Sc2Sb2Se3Te3 (Pm) was studied in DFT-r2SCAN (remark: doubtful: the cells may differ in a second way, such as a distortion that only some of them made, so their differences needn't come from the stated change), where its E_form equals -0.49 eV atom⁻¹.

Within SevenNet-l3i5 (machine-learned potential), Rh21NiPt2 (Immm) is found to have an E_form of 0.01 eV atom⁻¹.

La3TeO3 (R-3) was studied in SevenNet-l3i5 (machine-learned potential), where its E_form equals -2.98 eV atom⁻¹.

Al2STe2 (Imm2) was studied in RPA@r2SCAN, where its E_form equals -0.86 eV atom⁻¹.

Pt8Li (I4/mmm) was studied in SOGGA, where its E_form equals -0.15 eV atom⁻¹.

C4H14Cl2CoN2O6 (P21/c) was studied in DFT-PBEsol, where its E_form equals -0.75 eV atom⁻¹.

YFeC2 (Amm2) was studied in DFT-PBEsol, where its E_form equals -0.36 eV atom⁻¹.

Mg2MnCl6 (C2/m) (FM ordering) was studied in DFT (LDA) (remark: doubtful: it includes the strain energy of another functional's geometry), where its E_form equals -1.99 eV atom⁻¹.

HfRuGe (P-62m) was studied in DFT-r2SCAN, where its E_form equals -0.80 eV atom⁻¹.

Ga6AlPSb6 (Imm2) was studied in DFT-HSE06, where its E_form equals -0.28 eV atom⁻¹.

Ti2V3Fe (R-3m) was studied in RPA@r2SCAN, where its E_form equals -0.13 eV atom⁻¹.

Within DFT-r2SCAN, FeCo9Ni2 (P3m1) is found to have an E_form of 0.00 eV atom⁻¹.

Within DFT-r2SCAN, B19 TiPt (Pmma) is found to have an E_form of -1.01 eV atom⁻¹.

Within PET-OMat-S (machine-learned potential), Ca2Zn2GeSn (P-6m2) is found to have an E_form of -0.49 eV atom⁻¹.

Within DFT-PBEsol, KBiSSe (R3m) (R3m order with 50% unlike pairs) is found to have an E_form of -0.81 eV atom⁻¹.

CaOF (C2/m) was studied in DFT-PBEsol, where its E_form equals -3.00 eV atom⁻¹.

RhNiCuAl (Pmmm) was studied in DFT (LDA), where its E_form equals -0.49 eV atom⁻¹.

AsSb2Te4 (R-3m) was studied in DFT-HSE06 (remark: doubtful: it includes the strain energy of another functional's geometry), where its E_form equals 0.02 eV atom⁻¹.

Within DFT-PBEsol, Pt3NiZn (Cmcm) (FM ordering) is found to have an E_form of -0.27 eV atom⁻¹.

Within PET-OMat-S (machine-learned potential), Ca5MgSe6 (P-62m) is found to have an E_form of -1.78 eV atom⁻¹.

Rh4Ga3Ge (R3) was studied in DFT-r2SCAN, where its E_form equals -0.65 eV atom⁻¹.

Within DFT-PBEsol, Ti2PtNiSi2 (R3m) is found to have an E_form of -0.87 eV atom⁻¹.

FeCoPt2Ni4 (P-4m2) was studied in DFT-PBEsol, where its E_form equals -0.11 eV atom⁻¹.

Within DFT-r2SCAN, Y2TaNb3Ge4 (C222) is found to have an E_form of -0.68 eV atom⁻¹.